Formula	Space group	System	Theory	Remark	Result
titanium nitride	-	Ag-on-Ti substitution (AgTi)	RPBE	not checked against measurements	defect relaxation volume 6.7 Å^3; slope of the defect formation energy versus biaxial strain in the (001) plane (tensile positive) -169 meV/%; formation energy change per unit tensile strain under [100] uniaxial stress -69 meV/%
MoO2(acac)2 adsorbed on Mo(110) precovered with 9.1 H per nm²	-	1.75 nm² cell, acac: acetylacetonate	rev-vdW-DF2	this method missed its lab check on clean surfaces; an adsorbed state may be short-lived	change in adsorption energy relative to the clean surface (positive = weaker binding) 0.40 eV
a-SiN:H with 20 at.% H (Si44N62H26 model)	-	one He atom, TS, bottleneck of a single cell, ring of 9 Si + 9 N, center 1.5 Å from nearest unperturbed host atom, min. contact He–H 1.73 Å	r²SCAN+rVV10	the glass is a bond-switching model	Bader charge on He -0.03 e; max. glass-atom displacement 0.33 angstrom; glass deformation energy E_def 0.08 eV
bimolecular oxidative-addition reaction between NiCl2(g) and HCl(g) producing NiHCl3(g)	-	-	ωB97X-D3(BJ)	-	Hirshfeld stockholder charge of the first reactant's nickel atom 0.41 e; internuclear distance of the reacting Cl–H bond in the second reactant 1.28 angstrom; Mayer bond order of the reacting Cl-H bond in the second reactant 0.99; Hirshfeld (stockholder) charge of chlorine in the second reactant -0.13 e
hydroxylated α-Al2O3(0001) slab carrying 15.3 bridging OH groups per square nanometer of surface	-	C atom (in C7H9Ru; bonded to 2 H and 2 C) of the adsorbed product of the step O-H* + Ru(EtCp)2 → O-Ru(EtCp)* + EtCpH, at a coverage of 0.73/nm²	r²SCAN ΔSCF on r²SCAN+rVV10 geometries	its lab check passed, but had no case like this; the product may have lower forms	C 1s binding energy (referenced to the vacuum level of the adsorbate-free surface, calibrated to one measured line) 289.42 eV
the second transition state in the aqueous cleavage of the B-O bond of B(OH)F-OSi(OH)3 (a cluster model of borosilicate glass) by water (helped by H3PO4)	-	3 further explicit waters, etchant at 1 mol/L, associative path; at this point: H transfer	B3LYP-D4/C-PCM	-	distance between the central B and the leaving O 1.462 angstrom; magnitude of the imaginary vibrational frequency 272 1/cm
CCHCHCH(C)O(ads) → CCHCHCHO(ads) + C(ads) on Ru(10-11)	-	-	optB88-vdW//rev-vdW-DF2	the same calculation in rev-vdW-DF2 missed its lab check	activation barrier relative to the adsorbed reactant 0.57 eV
silicon carbide	F-43m	Sb_Si at the ESF on the (111) plane, q = +1	PBEsol on r²SCAN geometries	not checked against measurements	dopant segregation energy at the site closest to the fault plane, taken from the side of the polar fault with the lower dopant energy, negative values meaning segregation is favored 0.167 eV; minimum segregation energy over sites near the planar fault, for the side of the polar fault on which the defect has the lower energy, negative if bound to the fault 0.036 eV
the reaction Ni(acac)2* → Ni(CH3C(O)CHC(CH2)O)(acac)* + H* on Ni(111)	-	acac: acetylacetonate	harmonic transition-state theory on optB88-vdW//rev-vdW-DF2	the same calculation in rev-vdW-DF2 missed its lab check on barriers	decadic logarithm of the forward rate coefficient in s⁻¹ at 200 °C 9.8; decadic logarithm of the forward rate coefficient in s⁻¹ at 300 °C 10.5; decadic logarithm of the forward rate coefficient in s⁻¹ at 400 °C 11.0; log10 of the reverse rate constant in s⁻¹ at 300 °C, per site at unit coverages 6.7; log10 of the fraction of gas-phase collisions with the surface that lead to reaction at 300 °C 0.0
three-step thermal ALD of TiSi2 on silicon-terminated C54-phase TiSi2(111) with Ti(CH3)Cl3, SiH4 and H2 pulsed in that order	-	doses: 10 Pa for 2 s then 100 Pa for 10 s then 100 Pa for 10 s, with 5 s purges	a mean-field microkinetic model on optB88-vdW//rev-vdW-DF2 (worse than guessing on published processes)	this model missed its lab check; the model has no sink for the precursor's carbon, so any that stays limits growth; saturation is unsure, as dense layers rebuild the surface; no growth of TiSi2, with solid SiC favoured; that may be false, as this functional puts deposition too far uphill	net growth per cycle (GPC) of Si at 400 °C 0.0053 atoms/nm²; net growth per cycle (GPC) of Ti at 400 °C 0.00 atoms/nm²
O-site F in amorphous In-Ga mixed oxide ([In]:[Ga] = 1:2)	-	EF = EC, with ½F2 and ½O2 as reference states	DFT (r2SCAN)	a learned potential made the glass; not checked against measurements; some sites trap no further electrons	root-mean-square deviation of the formation energy from its site average, charge +1 0.33 eV
zincblende Ge0.5Si0.5	-	O-on-Ge substitution (OGe)	G₀W₀@r²SCAN + r²SCAN relaxation energies	a less sure level; not converged with the cell's size; not checked against measurements	(0/-) acceptor level above the valence band 0.71 eV
borophosphosilicate glass with three B and two P to 14 Si (modelled as Si28B6P4O75)	-	reaction B-O + HF → B-F + H-O of one molecule with one B-O bond, at one 1.36 Å bond picked as typical, with the attacked B bonded to 3 O, and the leaving O to 1 B and 1 Si at an angle of 124° to the bond, with the molecule beside it, before it reacts	r²SCAN+rVV10	the glass is a bond-switching model	Bader charge on the attacked B atom 2.43 e; QTAIM charge of the leaving O atom -1.62 e; Bader charge on the F atom of the molecule -0.79 e; atoms-in-molecules (AIM) net charge of the transferred hydrogen 0.76 e
decomposition of surface-bound SiC to atomic C and Si on the aluminum-terminated (110) facet of Al3Ti	-	-	harmonic transition-state theory on RPBE//rev-vdW-DF2	-	decadic logarithm of the forward rate coefficient in s⁻¹ at 200 °C 1.9; decadic logarithm of the forward rate coefficient in s⁻¹ at 300 °C 3.8; decadic logarithm of the forward rate coefficient in s⁻¹ at 400 °C 5.2; log10 of the reverse rate constant in s⁻¹ at 300 °C, per site at unit coverages 8.8
a 5-atom Ir cluster on bare rutile TiO2(110)	-	lowest heaped or upright form	r²SCAN+rVV10	depends on the slab's thickness	minimum Ir–Ir distance within the cluster 2.40 angstrom; minimum distance to surface O atoms 2.03 angstrom; sum of the Bader charges of the cluster atoms 0.83 e; net spin magnetisation of the cluster by Hirshfeld partitioning 0.9 μB; adhesion energy relative to the free cluster frozen in its supported geometry (positive = bound) 8.16 eV
gas-phase dissociation Ir(Me-amd)(C2H4)2⁺ → Ir(C2H4)2⁺ + Me-amd	-	Me-amd: N,N'-dimethylacetamidinato	ωB97M-V//ωB97X-D3(BJ)	not checked against measurements; a ground state's spin is unsure	energy change on dissociation at 0 K 4.43 eV